Simulation summary

GGA-PBE gives CuMn3Zn4 in No. 229 (-2% biaxial strain in the (111) plane) a net magnetization of 0.00 μ_B/atom.

SCAN gives Ni2AuPb in Fm-3m (on the lattice of Ni2AuSn) a net magnetization of 0.00 μ_B/atom.

r²SCAN predicts that NiRu in No. 123 (on the lattice of NiFe) has a net magnetization of 0.00 μ_B/atom.

GGA-PBE predicts that AlBi2O6Ru in No. 123 has a net magnetization of 0.10 μ_B/atom.

GGA-PBEsol predicts that RuCo in R-3m has a net magnetization of 0.45 μ_B/atom.

r²SCAN predicts that Ag4AuMnO5 in No. 63 has a net magnetization of 0.00 μ_B/atom.

GGA-PBEsol predicts that CoCu2In in No. 10 (on the lattice of CoCu2Al) has a net magnetization of 0.00 μ_B/atom.

LDA gives cubic lanthanum ferrite a net magnetization of 0.59 μ_B/atom. When LaFeO3 (orthorhombic perovskite, Pnma) is measured, the saturation moment per atom is 0.0088 μB (single crystal, in a saturating field, weak ferromagnetic moment of canted antiferromagnet).

HSE gives PbMnO3 (lead manganite) in No. 194 a net magnetization of 0.60 μ_B/atom.

GGA-PBEsol gives O4TiV in No. 109 (+1.5% biaxial strain in the (001) plane) a net magnetization of 0.17 μ_B/atom.

r²SCAN gives NaO17V11 in No. 8 a net magnetization of 0.07 μ_B/atom.

HSE03 gives CoCsF4Li in No. 123 (at 3 GPa) a net magnetization of 0.00 μ_B/atom.